H-terminated Si(111) (one H per surface Si atom), etch step (*Si)3Si• + CF3I(g) → (*Si)3SiI + CF3(g) (the dangling bond taking I from CF3I), in-plane cell area of 1.15 nm²; r2SCAN+rVV10; new Si-I bond length in the product 2.48 Å
α-quartz SiO2(0001) with a geminal silanol density of 9.7 × 10^14 OH/cm², etch step (*O)2Si(OH)2 + HI(g) → (*O)2SiI(OH) + H2O(g) (HI replacing OH), cell area 1.44 nm²; r2SCAN+rVV10; new Si–I bond length in the product 2.45 Å